Calculated properties

| Compound | Symmetry | System | lab value | Method | Remark | Electron affinity [eV] |
|---|---|---|---|---|---|---|
| BiSBr | P2_1/m | atomically thin sheet, 1-layer | - | HISS | - | 4.78 |
| CsAg3Se2 | C2/m | (100) surface, 7.6 Å film | - | DFT (LDA) | - | 3.61 |
| Cd2OSe (110) surface | Cmc2_1 | 10.8-Å-thick slab | - | HSEsol | doubtful: this k-mesh is coarse for a metal | 4.67 |
| Sr2AgO2Br (11-20) surface | R-3m | 6.0-Å-thick slab | - | WC | - | 1.36 |
| Sb6S4Te5 | Cm | atomically thin sheet, 2-layer stack | - | r²SCAN+D3(BJ) | doubtful | 4.30 |
| orthorhombic AgGaS2 (010) surface | - | 4.0-Å-thick slab | - | GAM | - | 3.59 |
| SnS | P4/nmm | (001) surface, 11.8 Å film | SnS (Pnma): electron affinity = 3.65 eV (single crystal, 300 K, XPS and IPES) | r²SCAN-L | - | 3.32 |
| sodium copper fluoride Na2CuF4 | P2_1/c | (010) face, 13.8-Å-thick slab | - | DFT-PBEsol | - | 4.38 |